CuGe2As3 (Imm2), (010) surface, 5.9 Å film
functional: DFT-HSE06
E_vac − EF: 5.1 eV

Zn2SnSe4 (I-42m), In substituting for Sn, 1 in 5
functional: DFT-HSE06
remark: doubtful: the run may have ended in a false, metastable or unconverged electronic or spin state
calculated HOMO-LUMO gap: 0.000 eV

HfZrTi2N4 (P4mm), (110) surface, 11.0 Å film
functional: DFT-HSE06
remark: doubtful: it includes the strain energy of another functional's geometry
surface energy: 1.3 J/m2

monoclinic HgO (C2/c)
functional: HSEsol
calculated max. energy gap near EF: 2.490 eV
calculated HOMO-LUMO gap: 2.490 eV
experiment: HgO (Pnma): band gap = 2.15 eV (300 K)

orthorhombic Pb5S2SeTe2 (Imm2), Br_S (site 1 of 2), doped with 25% bromine
functional: DFT-HSE06
calculated max. energy gap near EF: 0.671 eV
calculated HOMO-LUMO gap: 0.000 eV

Sr6CSeCl6 (P4/mmm), neutral Cl vacancy (site 1 of 3), 28-atom cell, from the pure elements
functional: vdW-DF2
remark: doubtful: it includes the strain energy of another functional's geometry
energy of formation: 4.9 eV

SrRhCoSi2 (I-4m2), (100) surface, 6.0 Å film
functional: DFT (LDA)
E_vac − EF: 3.9 eV

tetragonal Co2CaSiGe (I4mm), neutral N_i, calculated in a cell of 25 atoms
functional: mBEEF
electronic DOS in a window of about ±0.4 eV centered on the Fermi energy: 0.432 states/eV per atom

trigonal NiCo4Fe (P3m1)
functional: DFT-HSE06
calculated band gap: 0.0 eV

tetragonal Bi2CuY (P4/nmm), (100) surface plane, 6.7 Å thick layer
functional: DFT-PBEsol
calculated band gap: 0.0 eV

Ba2CaAu (R3m)
functional: PET-MAD-S 1.6 (machine-learned potential)
modulus of rigidity (Hill average): 4.95 GPa
isotropic Young's modulus in the Voigt–Reuss–Hill (VRH) scheme: 13.18 GPa
C11: 20.87 GPa
C12: 8.36 GPa
C13: 9.41 GPa
C33: 21.71 GPa

La5In3O (Fmmm), Fe substituting for In (9-fold site), 1 in 12
functional: DFT-r2SCAN
ΔE_sub: 3.0 eV

LaLuCu2O5 (Cm)
functional: DFT-HSE06
electronic DOS in a window of about ±0.4 eV centered on the Fermi energy: 0.165 states/eV per atom

orthorhombic SnMg4Se5 (Imm2)
functional: DFT-r2SCAN
average electron effective mass: 0.73 m0

trigonal Al5Co (P-3m1)
functional: MACE-MPA-0 (machine-learned potential)
modulus of rigidity (Hill average): 34.17 GPa
isotropic Young's modulus in the Voigt–Reuss–Hill (VRH) scheme: 91.10 GPa
C11: 135.9 GPa
C12: 72.76 GPa
C13: 62.23 GPa
C33: 153.1 GPa

Cd5S2Se2Te (Cm), (010) surface, 8.6 Å film
functional: HISS
calculated lowest direct band-gap energy E_dir: 2.718 eV

tetragonal ZnPt2MgSr (I-4m2)
functional: DFT-HSE06
electronic DOS in a window of about ±0.4 eV centered on the Fermi energy: 0.286 states/eV per atom

In5GaN4As2 (Cm), neutral Ga interstitial, 24-atom cell, from the pure elements
functional: DFT-HSE06
remark: doubtful: it includes the strain energy of another functional's geometry
energy of formation: 2.8 eV

monoclinic MoNbTaP3 (Cm), neutral Ta_Mo, 36-atom simulation cell, with respect to the elemental phases
functional: PET-OMat-S (machine-learned potential)
energy of formation: -0.6 eV

YIrBi (P-62m), (10-10) surface, 6.6 Å film
functional: DFT-r2SCAN
electronic DOS in a window of about ±0.2 eV centered on the Fermi energy: 0.639 states/eV per atom

orthorhombic ZnSr (Pnma), (001) surface plane, 6.2 Å thick layer
functional: DFT-HSE06
remark: doubtful
electronic DOS in a window of about ±0.2 eV centered on the Fermi energy: 0.528 states/eV per atom

Ga3AlN2As2 (P3m1), Se substituting for As (next to 1 Al and 3 Ga), 1 in 8
functional: PBEsol+D3(BJ)
electronic DOS in a window of about ±0.4 eV centered on the Fermi energy: 0.125 states/eV per atom

PrSn3, (111) film, about 8 Å thick, with Pb for the outermost Sn
functional: DFT-PBEsol
spin polarization P close to the Fermi level: 76.62 %
largest local magnetic moment (spin contribution): 2.174 Bohr magnetons

SnSTe (I41md), Se substituting for Te, 1 in 8
functional: AM05
electronic DOS in a window of about ±0.4 eV centered on the Fermi energy: 0.342 states/eV per atom